Within HSE06, interstitial O near the interface of orthorhombic Hf0.5Zr0.5O2(100) on amorphous SiO2 (0.4 Å into the orthorhombic Hf0.5Zr0.5O2 from interface 1, bonded to 1 Hf + 2 O at charge +2, bonded to 1 Hf + 1 Si + 1 Zr at charge -2) (remark: one site in one model; the defect moves or rebonds away from this site; this method missed its lab check) is found to have a Fermi energy, from the orthorhombic Hf₀.₅Zr₀.₅O₂ VBM, at which charge states 0 and -2 are equally stable of 2.06 eV, a (0/-2) charge transition level relative to the o-Hf₀.₅Zr₀.₅O₂ CBM, measured downward of 3.51 eV, a thermodynamic transition level ε(0/-2) relative to the valence band maximum of amorphous SiO₂ of 2.63 eV and a (0/-2) charge transition level below the CBM of amorphous SiO₂ of 4.84 eV.